Calculated properties

Q: What does DD-PBE0 give for H interstitial in amorphous In-Sn-Zn-O (In:Sn:Zn = 3:1:2) (145-atom sample no. 6) (remark: a learned potential made the glass; the activation energy is too high, to judge by measurements on In-Ga-Zn oxides)?
A: The long-range diffusion barrier relative to the most stable site, q = +1 is 1.25 eV.

Task: estimate the HSE06 (relaxed in HSE06) result for H interstitial in amorphous SnO2 (156-atom sample no. 3) (remark: a learned potential made the glass; the activation energy is too high, to judge by measurements on In-Ga-Zn oxides).
Answer: long-range diffusion barrier relative to the most stable site, q = +1 1.21 eV

Task: estimate the HISS result for interstitial H in amorphous Sn-Zn-O with an Sn/Zn atomic ratio of 1/2 (154-atom sample no. 2) (remark: a learned potential made the glass; the activation energy is too high, to judge by measurements on In-Ga-Zn oxides).
Answer: long-range diffusion barrier relative to the most stable site, q = +1 1.79 eV

Task: estimate the HSE06 result for H interstitial in amorphous In-Ga-Zn-O (In:Ga:Zn = 1:3:6) (154-atom sample no. 1) (remark: a learned potential made the glass; the activation energy is too high, to judge by measurements).
Answer: long-range diffusion barrier relative to the most stable site, q = +1 1.23 eV